Computed values

TiMnCoSi (F-43m) | r²SCAN | average energy of the polar longitudinal-optic modes 53 meV
Tm2ZnS4 (Pnma) | r²SCAN | average energy of the polar longitudinal-optic modes 36 meV
Ba2TeSe (R-3m) | r2SCAN+rVV10 and r2SCAN | average energy of the polar longitudinal-optic modes 19 meV
TlHoS2 (R-3m) | r2SCAN+rVV10 and r2SCAN | average energy of the polar longitudinal-optic modes 28 meV
CaSiAs2 (I-42d) | r²SCAN | average energy of the polar longitudinal-optic modes 18 meV
Ag2CdSiSe4 (I-42m) | r2SCAN+rVV10 and r2SCAN | average energy of the polar longitudinal-optic modes 22 meV
Ge2TeS2 (Cc) | r2SCAN+rVV10 and r2SCAN | average energy of the polar longitudinal-optic modes 27 meV
Bi2Se2S (R-3m) | r2SCAN+rVV10 and r2SCAN | average energy of the polar longitudinal-optic modes 23 meV
CuCdAlTe3 (Cm) | r2SCAN+rVV10 and r2SCAN | average energy of the polar longitudinal-optic modes 24 meV
KMgSb (P4/nmm) | r2SCAN+rVV10 and r2SCAN | average energy of the polar longitudinal-optic modes 23 meV
Ca6ZrSe8 (Fm-3m) | r2SCAN+rVV10 and r2SCAN | average energy of the polar longitudinal-optic modes 32 meV
Mo2TeSe3 (P-6m2) | r2SCAN+rVV10 and r2SCAN | average energy of the polar longitudinal-optic modes 33 meV